First-principles data

According to r²SCAN, tetragonal BaTiO3 (P4mm) (+2% uniaxial strain along [100], other dimensions held) has a mean distance to the nearest neighbour of 2.091 Å and a longest distance from O to its first shell of neighbours of 2.032 Å.